trigonal In3GdYb2 (No. 164) was studied in PBEsol, where its density equals 9.016 g/cm³, its mean distance to the nearest neighbour equals 3.217 Å, its lattice constant a equals 5.279 Å, its lattice constant c equals 6.471 Å, its mean distance from Yb to its 8 nearest neighbours equals 3.235 Å and its mean distance from Gd to its 8 nearest neighbours equals 3.232 Å.
Al3GaSe4TeS (Pm) was studied in HSE06, where its density equals 3.685 g/cm³, its mean distance to the nearest neighbour equals 2.371 Å, its lattice constant a equals 7.151 Å, its lattice constant b equals 7.125 Å, its lattice constant c equals 11.08 Å and its β of the conventional cell equals 90.22 °.
Within HSE06, monoclinic In2Ca2SrAs4 (No. 12) is found to have a density of 4.391 g/cm³, a mean distance to the nearest neighbour of 2.748 Å, a lattice constant a of 14.42 Å, a lattice constant b of 4.284 Å, a lattice constant c of 10.96 Å and a β of the conventional cell of 128.9 °.
Within r2SCAN, hexagonal AlCoTa (No. 189) is found to have a density of 10.54 g/cm³, a mean distance to the nearest neighbour of 2.483 Å, a lattice constant a of 6.678 Å, a lattice constant c of 3.267 Å and a mean distance from Ta to its 13 nearest neighbours of 2.825 Å.
Ti2RhPtCuAgAl2 (I-4) was studied in r2SCAN, where its density equals 8.727 g/cm³, its mean distance to the nearest neighbour equals 2.640 Å, its lattice constant a equals 6.194 Å, its lattice constant c equals 12.28 Å, its mean distance from Cu to its 8 nearest neighbours equals 2.635 Å and its mean distance from Ag to its 8 nearest neighbours equals 2.715 Å.
Within PBEsol, monoclinic CoGdBC (No. 9) is found to have a density of 7.896 g/cm³, a mean distance to the nearest neighbour of 1.872 Å, a lattice constant a of 5.285 Å, a lattice constant b of 5.280 Å, a lattice constant c of 7.315 Å and a β of the conventional cell of 99.96 °.
Within r2SCAN, Cu3AgSn2S4Se2 (P1) is found to have a density of 5.156 g/cm³, a mean distance to the nearest neighbour of 2.356 Å, a lattice constant a of 6.559 Å, a lattice constant b of 6.811 Å, a lattice constant c of 6.835 Å and a mean distance from Ag to its 4 nearest neighbours of 2.577 Å.
triclinic GaB4AsP3Sb (No. 1) was studied in HSE06, where its density equals 4.585 g/cm³, its mean distance to the nearest neighbour equals 2.050 Å, its lattice constant a equals 4.912 Å, its lattice constant b equals 5.961 Å, its lattice constant c equals 5.973 Å and its mean distance from P to its 3 nearest neighbours equals 1.983 Å.
orthorhombic Bi4Y2La3Sb (No. 44) was studied in r2SCAN, where its density equals 7.482 g/cm³, its mean distance to the nearest neighbour equals 3.227 Å, its lattice constant a equals 4.602 Å, its lattice constant b equals 6.518 Å, its lattice constant c equals 22.97 Å and its mean distance from La to its 6 nearest neighbours equals 3.275 Å.
Within r²SCAN+D3(BJ), monoclinic niobium triselenide (No. 11) is found to have a density of 6.454 g/cm³, a mean distance to the nearest neighbour of 2.574 Å, a lattice constant a of 5.235 Å, a lattice constant b of 3.477 Å, a lattice constant c of 9.409 Å and a β of the conventional cell of 97.69 °. Experimentally, NbSe3 (monoclinic, Pm) has a density of 6.406 g/cm³.
Within PBEsol, orthorhombic Co4Fe2SiGe3 (No. 25) is found to have a density of 8.152 g/cm³, a mean distance to the nearest neighbour of 2.363 Å, a lattice constant a of 3.711 Å, a lattice constant b of 4.905 Å, a lattice constant c of 6.639 Å and a mean distance from Ge to its 6 nearest neighbours of 2.415 Å.
Within PBEsol, orthorhombic Ni2SrBa3O8 (No. 38) is found to have a density of 6.427 g/cm³, a mean distance to the nearest neighbour of 2.116 Å, a lattice constant a of 5.509 Å, a lattice constant b of 5.506 Å, a lattice constant c of 12.69 Å and a mean distance from Ba to its 9 nearest neighbours of 2.708 Å.
Within HSE06, monoclinic Zn2CaRb2SeS3 (No. 8) is found to have a density of 3.635 g/cm³, a mean distance to the nearest neighbour of 2.632 Å, a lattice constant a of 15.66 Å, a lattice constant b of 4.051 Å, a lattice constant c of 7.884 Å and a β of the conventional cell of 109.2 °.
triclinic ZnMgCd4S6 (No. 1) was studied in HSE06, where its density equals 4.218 g/cm³, its mean distance to the nearest neighbour equals 2.441 Å, its lattice constant a equals 7.057 Å, its lattice constant b equals 7.061 Å, its lattice constant c equals 7.071 Å and its mean distance from Mg to its 4 nearest neighbours equals 2.443 Å.
orthorhombic Ga6Ir2CeLa (No. 38) was studied in r2SCAN, where its density equals 9.239 g/cm³, its mean distance to the nearest neighbour equals 2.597 Å, its lattice constant a equals 6.071 Å, its lattice constant b equals 6.074 Å, its lattice constant c equals 10.55 Å and its mean distance from Ce to its 16 nearest neighbours equals 3.335 Å.
monoclinic Ca6SeTe2S3 (No. 5) was studied in r2SCAN, where its density equals 3.461 g/cm³, its mean distance to the nearest neighbour equals 2.889 Å, its lattice constant a equals 7.353 Å, its lattice constant b equals 12.70 Å, its lattice constant c equals 7.351 Å and its β of the conventional cell equals 110.3 °.
Within r2SCAN, hexagonal Zn6AgCu5Sr6 (No. 174) is found to have a density of 5.460 g/cm³, a mean distance to the nearest neighbour of 2.857 Å, a lattice constant a of 7.618 Å, a lattice constant c of 8.130 Å, a mean distance from Ag to its 9 nearest neighbours of 3.106 Å and a mean distance from Cu to its 9 nearest neighbours of 2.954 Å.
tetragonal Pd8Pt4ZrHf3 (No. 139) was studied in r2SCAN, where its density equals 14.73 g/cm³, its mean distance to the nearest neighbour equals 2.802 Å, its lattice constant a equals 7.939 Å, its lattice constant c equals 8.077 Å, its mean distance from Hf to its 12 nearest neighbours equals 2.821 Å and its mean distance from Zr to its 12 nearest neighbours equals 2.829 Å.
Within r2SCAN, tetragonal BiGa2Sb (No. 115) is found to have a density of 6.418 g/cm³, a mean distance to the nearest neighbour of 2.691 Å, a mean distance from Sb to its 4 nearest neighbours of 2.678 Å and a mean distance from Bi to its 4 nearest neighbours of 2.729 Å.
Within r2SCAN, hexagonal Mo6BaKTe6 (No. 174) is found to have a density of 6.718 g/cm³, a mean distance to the nearest neighbour of 2.864 Å, a lattice constant a of 9.710 Å, a lattice constant c of 4.595 Å, a mean distance from Ba to its 12 nearest neighbours of 3.775 Å and a mean distance from K to its 12 nearest neighbours of 3.786 Å.
Within r2SCAN, monoclinic MgCa3Ge8O20 (No. 6) is found to have a density of 5.063 g/cm³, a mean distance to the nearest neighbour of 1.900 Å, a lattice constant a of 7.315 Å, a lattice constant b of 5.710 Å, a lattice constant c of 8.210 Å and a β of the conventional cell of 90.03 °.
Within HSE06, monoclinic RhRb4O4 (No. 12) is found to have a density of 4.339 g/cm³, a mean distance to the nearest neighbour of 2.309 Å, a lattice constant a of 9.692 Å, a lattice constant b of 6.536 Å, a lattice constant c of 6.431 Å and a β of the conventional cell of 107.1 °.
Within rVV10, monoclinic Nb4TeSe3S4 (No. 6) is found to have a density of 5.453 g/cm³, a mean distance to the nearest neighbour of 2.582 Å, a lattice constant a of 6.000 Å, a lattice constant b of 3.424 Å, a lattice constant c of 12.98 Å and a β of the conventional cell of 99.13 °.
triclinic PbY6Ge3Si4 (No. 1) was studied in r2SCAN, where its density equals 5.731 g/cm³, its mean distance to the nearest neighbour equals 2.654 Å, its lattice constant a equals 5.805 Å, its lattice constant b equals 7.467 Å, its lattice constant c equals 8.266 Å and its mean distance from Ge to its 9 nearest neighbours equals 3.028 Å.